DFT results

beta-Ga2O3 in C2/m, Ca on Ga's site, on the Ga site with 6 O neighbours at a mean 2.00 Å, net spin 1 μB at charge 0 and 0 μB at charge -1
functional: DD-r2SCAN
remark: the carrier changes its orbital on the way; the host also self-traps holes; from an extrapolated curve; such barriers missed their lab check, and real ones can be far lower
classical h⁺ capture barrier (CCD curve crossing, q_initial = -1): 0.02 eV

ordered Hf₀.₅Zr₀.₅O₂ in Pc, missing oxygen atom adjacent to a missing zirconium atom, O site, CN = 1 Hf + 2 Zr, ⟨d⟩ = 2.11 Å, M = 1 μB (q = +1) and 0 μB (q = 0), metastable geometry for q = +1
functional: r2SCAN
remark: the host also self-traps holes; from an extrapolated curve; such barriers missed their lab check, and real ones can be far lower
classical h⁺ capture barrier (CCD curve crossing, q_initial = 0): 0.12 eV
non-radiative hole-capture barrier by Marcus theory, starting from charge state 0: 0.14 eV

gallium(III) nitride, magnesium-on-gallium substitution adjacent to a missing gallium atom, net spin moment: 3 μB for charge -1, 2 μB for charge -2
functional: HSE06
remark: the spin is unsure; the pair isn't bound at some charges; the carrier moves to other atoms on the way, and a lower barrier may exist; such barriers missed their lab check, and real ones can be far lower
classical h⁺ capture barrier (CCD curve crossing, q_initial = -2): 1.70 eV
non-radiative hole-capture barrier by Marcus theory, starting from charge state -2: 0.69 eV

rutile (titania), missing titanium atom, net spin moment: 1 μB for charge -1, 0 μB for charge -2, metastable defect configuration for charge -2
functional: r2SCAN
remark: one charge is never the lowest (negative U); depends on the cell's size; the host also self-traps holes; from an extrapolated curve; such barriers missed their lab check, and real ones can be far lower
classical h⁺ capture barrier (CCD curve crossing, q_initial = -2): 0.03 eV
non-radiative hole-capture barrier by Marcus theory, starting from charge state -2: 0.03 eV